Computed values

r2SCAN run on Zr4Mo2In3C3 in C2/c finished: DOS at E_F = 0.35 per eV per atom
r2SCAN run on Sc4NBrCl4 in C2/m finished: DOS at E_F = 0.067 per eV per atom
r2SCAN run on ZrTi3Sb2P2 in P3m1 finished: DOS at E_F = 0.32 per eV per atom
r2SCAN run on CaTi2Al20 in Fd-3m finished: DOS at E_F = 0.30 per eV per atom
r2SCAN run on CeRhIrGe2 in P4/nmm finished: DOS at E_F = 0.66 per eV per atom
r2SCAN run on YCu3Zn in I4mm finished: DOS at E_F = 0.49 per eV per atom
r2SCAN run on Sr6AgIn3 in P21/m finished: DOS at E_F = 0.37 per eV per atom
r2SCAN run on Sc2Au6In in C2/m finished: DOS at E_F = 0.31 per eV per atom
r2SCAN run on Ca3PtAu2 in Cmmm finished: DOS at E_F = 0.53 per eV per atom
r2SCAN run on ZrTi2Ge in Cmcm finished: DOS at E_F = 0.92 per eV per atom
r2SCAN run on Ba3Pb2BiO9 in P-1 finished: DOS at E_F = 0.070 per eV per atom
r2SCAN+U run on Ba7Fe5Ge2O20 in R-3m finished: DOS at E_F = 0.062 per eV per atom
r2SCAN run on LaY15Sc4 in P4/mmm finished: DOS at E_F = 0.92 per eV per atom
r2SCAN run on Ag5AuZn6 in Cmmm finished: DOS at E_F = 0.23 per eV per atom
r2SCAN run on BaCuIn4 in Cmcm finished: DOS at E_F = 0.33 per eV per atom
r2SCAN run on La3Ga2Al in P4/mmm finished: DOS at E_F = 0.36 per eV per atom